In the lab, YAlO3 (Pnma) shows a thermal conductivity of 11 W/(m K) (orthorhombic). YAlO3 (Pnma) was studied in Boltzmann equation in r2SCAN, where its share of the lattice thermal conductivity that is tunnelling between modes at 300 K by the Boltzmann equation in r2SCAN equals 5.34 %, its ratio of the best direction's lattice thermal conductivity to the worst's at 300 K by the Boltzmann equation in r2SCAN equals 1.24, its lattice thermal conductivity in its worst direction at 300 K by the Boltzmann equation in r2SCAN equals 9.97 W/(m K), its mean width of the phonons, as a share of their frequency, at 300 K by the Boltzmann equation in r2SCAN equals 1.54 %, its mean lattice thermal conductivity at 300 K by the Boltzmann equation in r2SCAN equals 11.35 W/(m K) and its mean lattice thermal conductivity in r2SCAN at 300 K in grains of 20 nm equals 4.11 W/(m K).
the (114) BaZn2Ge2 surface (I4/mmm) was studied in r²SCAN, where its surface energy equals 0.7 J/m2.